Simulation summary

When an isolated system of one neutral yttrium atom and one neutral bismuth atom (lowest electronic state found) is calculated with scalar-relativistic r²SCAN, the energy of the highest occupied orbital at an internuclear distance of 0.35 Å is -2.85 eV, the energy of the highest occupied orbital at an internuclear distance of 0.4 Å is -2.31 eV, the energy of the highest occupied orbital at an internuclear distance of 0.45 Å is -3.19 eV, the energy of the highest occupied orbital at an internuclear distance of 0.5 Å is -3.30 eV, the energy of the highest occupied orbital at an internuclear distance of 0.6 Å is -4.52 eV and the energy of the highest occupied orbital at an internuclear distance of 0.7 Å is -4.43 eV.
When an isolated system of one neutral oxygen atom and one neutral sulfur atom (lowest electronic state found) is calculated with scalar-relativistic r²SCAN, the energy of the highest occupied orbital at an internuclear distance of 0.1 Å is -2.81 eV, the energy of the highest occupied orbital at an internuclear distance of 0.125 Å is -1.37 eV, the energy of the highest occupied orbital at an internuclear distance of 0.15 Å is -2.26 eV, the energy of the highest occupied orbital at an internuclear distance of 0.2 Å is -4.80 eV, the energy of the highest occupied orbital at an internuclear distance of 0.25 Å is -6.08 eV and the energy of the highest occupied orbital at an internuclear distance of 0.3 Å is -6.17 eV.
When the isolated neutral K–K diatomic system (lowest electronic state found) is calculated with scalar-relativistic r²SCAN, the energy of the highest occupied orbital at an internuclear distance of 3 Å is -2.75 eV and the energy of the highest occupied orbital at an internuclear distance of 3.25 Å is -2.69 eV.
When an isolated system of one neutral boron atom and one neutral yttrium atom (lowest electronic state found) is calculated with scalar-relativistic r²SCAN, the energy of the highest occupied orbital at an internuclear distance of 0.4 Å is -3.81 eV, the energy of the highest occupied orbital at an internuclear distance of 0.45 Å is -3.81 eV, the energy of the highest occupied orbital at an internuclear distance of 0.5 Å is -3.92 eV, the energy of the highest occupied orbital at an internuclear distance of 0.6 Å is -4.52 eV, the energy of the highest occupied orbital at an internuclear distance of 0.7 Å is -5.21 eV and the energy of the highest occupied orbital at an internuclear distance of 0.8 Å is -5.41 eV.
We ran scalar-relativistic r²SCAN on an isolated system of one neutral iridium atom and one neutral gold atom (lowest electronic state found) and found that its energy of the highest occupied orbital at an internuclear distance of 1 Å is -5.38 eV, its energy of the highest occupied orbital at an internuclear distance of 1.1 Å is -5.59 eV, its energy of the highest occupied orbital at an internuclear distance of 1.2 Å is -5.53 eV, its energy of the highest occupied orbital at an internuclear distance of 1.3 Å is -4.73 eV, its energy of the highest occupied orbital at an internuclear distance of 1.4 Å is -4.70 eV and its energy of the highest occupied orbital at an internuclear distance of 1.5 Å is -4.67 eV.
We ran scalar-relativistic r²SCAN on an isolated system of one neutral chromium atom and one neutral nickel atom (lowest electronic state found) and found that its energy of the highest occupied orbital at an internuclear distance of 0.6 Å is -2.61 eV, its energy of the highest occupied orbital at an internuclear distance of 0.7 Å is -4.25 eV, its energy of the highest occupied orbital at an internuclear distance of 0.8 Å is -4.33 eV, its energy of the highest occupied orbital at an internuclear distance of 0.9 Å is -4.35 eV, its energy of the highest occupied orbital at an internuclear distance of 1 Å is -3.52 eV and its energy of the highest occupied orbital at an internuclear distance of 1.1 Å is -3.37 eV.
We ran scalar-relativistic r²SCAN on the isolated neutral Be–Be diatomic system (lowest electronic state found) and found that its energy of the highest occupied orbital at an internuclear distance of 1.2 Å is -4.99 eV, its energy of the highest occupied orbital at an internuclear distance of 1.3 Å is -4.54 eV, its energy of the highest occupied orbital at an internuclear distance of 1.4 Å is -4.27 eV, its energy of the highest occupied orbital at an internuclear distance of 1.5 Å is -4.61 eV, its energy of the highest occupied orbital at an internuclear distance of 1.6 Å is -4.39 eV and its energy of the highest occupied orbital at an internuclear distance of 1.8 Å is -4.07 eV.
We ran scalar-relativistic r²SCAN on an isolated system of one neutral barium atom and one neutral osmium atom (lowest electronic state found) and found that its energy of the highest occupied orbital at an internuclear distance of 0.9 Å is -2.37 eV, its energy of the highest occupied orbital at an internuclear distance of 1 Å is -2.69 eV, its energy of the highest occupied orbital at an internuclear distance of 1.1 Å is -3.77 eV, its energy of the highest occupied orbital at an internuclear distance of 1.2 Å is -5.46 eV, its energy of the highest occupied orbital at an internuclear distance of 1.3 Å is -5.44 eV and its energy of the highest occupied orbital at an internuclear distance of 1.4 Å is -5.21 eV.
We ran scalar-relativistic r²SCAN on an isolated pair of neutral N and Tc atoms (lowest electronic state found) and found that its energy of the highest occupied orbital at an internuclear distance of 0.15 Å is -3.68 eV, its energy of the highest occupied orbital at an internuclear distance of 0.2 Å is -3.07 eV, its energy of the highest occupied orbital at an internuclear distance of 0.25 Å is -5.54 eV, its energy of the highest occupied orbital at an internuclear distance of 0.3 Å is -5.32 eV, its energy of the highest occupied orbital at an internuclear distance of 0.35 Å is -4.94 eV and its energy of the highest occupied orbital at an internuclear distance of 0.4 Å is -4.60 eV.
We ran scalar-relativistic r²SCAN on an isolated system of one neutral molybdenum atom and one neutral indium atom (lowest electronic state found) and found that its energy of the highest occupied orbital at an internuclear distance of 0.35 Å is -3.92 eV, its energy of the highest occupied orbital at an internuclear distance of 0.4 Å is -4.13 eV, its energy of the highest occupied orbital at an internuclear distance of 0.45 Å is -3.98 eV, its energy of the highest occupied orbital at an internuclear distance of 0.5 Å is -4.09 eV, its energy of the highest occupied orbital at an internuclear distance of 0.6 Å is -4.21 eV and its energy of the highest occupied orbital at an internuclear distance of 0.7 Å is -3.88 eV.
We ran scalar-relativistic r²SCAN on an isolated system of one neutral technetium atom and one neutral bismuth atom (lowest electronic state found) and found that its energy of the highest occupied orbital at an internuclear distance of 0.4 Å is -3.97 eV, its energy of the highest occupied orbital at an internuclear distance of 0.45 Å is -3.82 eV, its energy of the highest occupied orbital at an internuclear distance of 0.5 Å is -5.16 eV, its energy of the highest occupied orbital at an internuclear distance of 0.6 Å is -4.22 eV, its energy of the highest occupied orbital at an internuclear distance of 0.7 Å is -4.36 eV and its energy of the highest occupied orbital at an internuclear distance of 0.8 Å is -4.42 eV.
When an isolated system of one neutral sodium atom and one neutral gold atom (lowest electronic state found) is calculated with scalar-relativistic r²SCAN, the energy of the highest occupied orbital at an internuclear distance of 0.25 Å is -2.44 eV, the energy of the highest occupied orbital at an internuclear distance of 0.3 Å is -3.01 eV, the energy of the highest occupied orbital at an internuclear distance of 0.35 Å is -3.67 eV, the energy of the highest occupied orbital at an internuclear distance of 0.4 Å is -4.04 eV, the energy of the highest occupied orbital at an internuclear distance of 0.45 Å is -4.29 eV and the energy of the highest occupied orbital at an internuclear distance of 0.5 Å is -5.12 eV.
When an isolated system of one neutral hydrogen atom and one neutral rhenium atom (lowest electronic state found) is calculated with scalar-relativistic r²SCAN, the energy of the highest occupied orbital at an internuclear distance of 1.3 Å is -4.55 eV and the energy of the highest occupied orbital at an internuclear distance of 1.4 Å is -4.52 eV.
We ran scalar-relativistic r²SCAN on an isolated system of one neutral lithium atom and one neutral neon atom (lowest electronic state found) and found that its energy of the highest occupied orbital at an internuclear distance of 2 Å is -2.97 eV, its energy of the highest occupied orbital at an internuclear distance of 2.2 Å is -3.02 eV, its energy of the highest occupied orbital at an internuclear distance of 2.4 Å is -3.07 eV, its energy of the highest occupied orbital at an internuclear distance of 2.6 Å is -3.11 eV and its energy of the highest occupied orbital at an internuclear distance of 2.8 Å is -3.15 eV.
We ran scalar-relativistic r²SCAN on an isolated system of one neutral lithium atom and one neutral palladium atom (lowest electronic state found) and found that its energy of the highest occupied orbital at an internuclear distance of 0.8 Å is -3.67 eV, its energy of the highest occupied orbital at an internuclear distance of 0.9 Å is -3.65 eV, its energy of the highest occupied orbital at an internuclear distance of 1 Å is -3.71 eV, its energy of the highest occupied orbital at an internuclear distance of 1.1 Å is -3.82 eV, its energy of the highest occupied orbital at an internuclear distance of 1.2 Å is -3.93 eV and its energy of the highest occupied orbital at an internuclear distance of 1.3 Å is -4.02 eV.
When an isolated system of one neutral sodium atom and one neutral palladium atom (lowest electronic state found) is calculated with scalar-relativistic r²SCAN, the energy of the highest occupied orbital at an internuclear distance of 1.1 Å is -2.57 eV, the energy of the highest occupied orbital at an internuclear distance of 1.2 Å is -2.96 eV, the energy of the highest occupied orbital at an internuclear distance of 1.3 Å is -3.30 eV, the energy of the highest occupied orbital at an internuclear distance of 1.4 Å is -3.57 eV, the energy of the highest occupied orbital at an internuclear distance of 1.5 Å is -3.75 eV and the energy of the highest occupied orbital at an internuclear distance of 1.6 Å is -3.85 eV.
When an isolated system of one neutral nitrogen atom and one neutral indium atom (lowest electronic state found) is calculated with scalar-relativistic r²SCAN, the energy of the highest occupied orbital at an internuclear distance of 0.45 Å is -7.04 eV, the energy of the highest occupied orbital at an internuclear distance of 0.5 Å is -6.80 eV, the energy of the highest occupied orbital at an internuclear distance of 0.6 Å is -6.70 eV, the energy of the highest occupied orbital at an internuclear distance of 0.7 Å is -6.72 eV, the energy of the highest occupied orbital at an internuclear distance of 0.8 Å is -6.81 eV and the energy of the highest occupied orbital at an internuclear distance of 0.9 Å is -6.96 eV.
We ran scalar-relativistic r²SCAN on an isolated system of one neutral aluminum atom and one neutral vanadium atom (lowest electronic state found) and found that its energy of the highest occupied orbital at an internuclear distance of 0.15 Å is -5.28 eV, its energy of the highest occupied orbital at an internuclear distance of 0.2 Å is -4.66 eV, its energy of the highest occupied orbital at an internuclear distance of 0.25 Å is -4.63 eV, its energy of the highest occupied orbital at an internuclear distance of 0.3 Å is -4.63 eV, its energy of the highest occupied orbital at an internuclear distance of 0.35 Å is -3.62 eV and its energy of the highest occupied orbital at an internuclear distance of 0.4 Å is -4.05 eV.
We ran scalar-relativistic r²SCAN on an isolated pair of neutral P and Cr atoms (lowest electronic state found) and found that its energy of the highest occupied orbital at an internuclear distance of 1.8 Å is -5.12 eV and its energy of the highest occupied orbital at an internuclear distance of 2 Å is -5.26 eV.
We ran scalar-relativistic r²SCAN on an isolated pair of neutral He and N atoms (lowest electronic state found) and found that its energy of the highest occupied orbital at an internuclear distance of 0.05 Å is -10.74 eV, its energy of the highest occupied orbital at an internuclear distance of 0.07 Å is -10.55 eV, its energy of the highest occupied orbital at an internuclear distance of 0.1 Å is -10.13 eV, its energy of the highest occupied orbital at an internuclear distance of 0.125 Å is -9.75 eV, its energy of the highest occupied orbital at an internuclear distance of 0.15 Å is -9.43 eV and its energy of the highest occupied orbital at an internuclear distance of 0.2 Å is -8.97 eV.
When an isolated system of one neutral carbon atom and one neutral zinc atom (lowest electronic state found) is calculated with scalar-relativistic r²SCAN, the energy of the highest occupied orbital at an internuclear distance of 0.4 Å is -7.50 eV, the energy of the highest occupied orbital at an internuclear distance of 0.45 Å is -6.20 eV, the energy of the highest occupied orbital at an internuclear distance of 0.5 Å is -6.01 eV, the energy of the highest occupied orbital at an internuclear distance of 0.6 Å is -5.85 eV, the energy of the highest occupied orbital at an internuclear distance of 0.7 Å is -5.73 eV and the energy of the highest occupied orbital at an internuclear distance of 0.8 Å is -5.43 eV.
When an isolated system of one neutral magnesium atom and one neutral lutetium atom (lowest electronic state found) is calculated with scalar-relativistic r²SCAN, the energy of the highest occupied orbital at an internuclear distance of 1.2 Å is -3.18 eV, the energy of the highest occupied orbital at an internuclear distance of 1.3 Å is -2.85 eV, the energy of the highest occupied orbital at an internuclear distance of 1.4 Å is -3.42 eV, the energy of the highest occupied orbital at an internuclear distance of 1.5 Å is -3.48 eV, the energy of the highest occupied orbital at an internuclear distance of 1.6 Å is -3.53 eV and the energy of the highest occupied orbital at an internuclear distance of 1.8 Å is -3.60 eV.
We ran scalar-relativistic r²SCAN on an isolated system of one neutral argon atom and one neutral zirconium atom (lowest electronic state found) and found that its energy of the highest occupied orbital at an internuclear distance of 1.2 Å is -3.83 eV, its energy of the highest occupied orbital at an internuclear distance of 1.3 Å is -3.37 eV, its energy of the highest occupied orbital at an internuclear distance of 1.4 Å is -3.05 eV, its energy of the highest occupied orbital at an internuclear distance of 1.5 Å is -2.91 eV, its energy of the highest occupied orbital at an internuclear distance of 1.6 Å is -3.02 eV and its energy of the highest occupied orbital at an internuclear distance of 1.8 Å is -3.13 eV.
We ran scalar-relativistic r²SCAN on an isolated system of one neutral sodium atom and one neutral rubidium atom (lowest electronic state found) and found that its energy of the highest occupied orbital at an internuclear distance of 3 Å is -2.84 eV.